Computed values

dissociation of adsorbed CH3CH2OH into adsorbed CH2CH2OH and H on Ru(0001) at an EtCp precoverage of 1.9 nm⁻², A = 1.59 nm² by harmonic transition-state theory on optB88-vdW//rev-vdW-DF2 (remark: the same calculation in rev-vdW-DF2 missed its lab check on clean surfaces' barriers) → log10 of the forward rate constant in s⁻¹ (200 °C) 2.9, log10 of the forward rate constant in s⁻¹ (300 °C) 4.5, log10 of the forward rate constant in s⁻¹ (400 °C) 5.7, log10 of the backward rate constant in s⁻¹ (300 °C, per site at unit coverages) 3.6
MoOF4(a) → MoF4(a) + O(a) on the Mo(110) facet by harmonic transition-state theory on rev-vdW-DF2 (remark: this method missed its lab check on barriers; the barrier may be too low, as DFT didn't follow the whole path; it probably has a faster way to split) → log10 of the forward rate constant in s⁻¹ (200 °C) 11.3, log10 of the forward rate constant in s⁻¹ (300 °C) 11.6, log10 of the forward rate constant in s⁻¹ (400 °C) 11.8, log10 of the backward rate constant in s⁻¹ (300 °C, per site at unit coverages) 3.1, log10 of the reaction probability per collision from the gas (300 °C) 0.0
scission of surface-bound Al(CH3)2Cl into surface-bound Al(CH3)Cl and CH3 on Rh(111) by harmonic transition-state theory on rev-vdW-DF2 (remark: this method missed its lab check on barriers; it probably has a faster way to split) → log10 of the forward rate constant in s⁻¹ (200 °C) 12.3, log10 of the forward rate constant in s⁻¹ (300 °C) 12.3, log10 of the forward rate constant in s⁻¹ (400 °C) 12.3, log10 of the backward rate constant in s⁻¹ (300 °C, per site at unit coverages) 8.8, log10 of the reaction probability per collision from the gas (300 °C) 0.0